{"compound": "ZrTiGe", "space_group": "I4/mmm", "system": "(001) face, 14.8-Å-thick slab", "method": "PBEsol", "surface energy [J/m²]": 1.88}
{"compound": "WTiO4", "space_group": "I41md", "system": "(110) face, 4.7-Å-thick slab", "method": "HSE12", "remark": "doubtful: it includes the strain energy of another functional's geometry", "surface energy [J/m²]": 1.04}
{"compound": "HfRhAs", "space_group": "P-62m", "system": "(10-10) face, 22.9-Å-thick slab", "method": "MS1", "remark": "doubtful: it includes the strain energy of another functional's geometry", "surface energy [J/m²]": 2.04}
{"compound": "La2Ni2Ag", "space_group": "P4/mbm", "system": "(101) face, 8.5-Å-thick slab", "method": "HSE06", "remark": "doubtful: it includes the strain energy of another functional's geometry", "surface energy [J/m²]": 1.02}
{"compound": "Sc2RhZn", "space_group": "Fm-3m", "system": "(110) face, 6.9-Å-thick slab", "method": "r2SCAN+rVV10", "surface energy [J/m²]": 1.61}
{"compound": "Ta3WMo2", "space_group": "P4/mmm", "system": "(110) face, 6.8-Å-thick slab", "method": "r2SCAN", "surface energy [J/m²]": 3.06}
{"compound": "Pb2SnSSe2", "space_group": "P-3m1", "system": "(11-20) face, 6.3-Å-thick slab", "method": "HSE06", "remark": "doubtful: it includes the strain energy of another functional's geometry", "surface energy [J/m²]": 0.53}
{"compound": "TaPd", "space_group": "P4/mmm", "system": "(101) face, 11.5-Å-thick slab", "method": "WC", "remark": "doubtful: it includes the strain energy of another functional's geometry", "surface energy [J/m²]": 2.36}
{"compound": "Co2BiO6", "space_group": "P-31m", "system": "(11-20) surface, 7.3 Å film", "method": "PBEsol", "remark": "doubtful", "surface energy [J/m²]": 1.26}
{"compound": "CoNiCu4", "space_group": "P3m1", "system": "(11-20) face, 5.0-Å-thick slab", "method": "r2SCAN", "remark": "doubtful: it includes the strain energy of another functional's geometry", "surface energy [J/m²]": 2.02}
{"compound": "SrAgCu", "space_group": "I-4m2", "system": "(100) face, 6.4-Å-thick slab", "method": "HISS", "remark": "doubtful: it includes the strain energy of another functional's geometry", "surface energy [J/m²]": 0.71}
{"compound": "RuPtP", "space_group": "F-43m", "system": "(110) face, 15.7-Å-thick slab", "method": "r2SCAN", "surface energy [J/m²]": 1.83}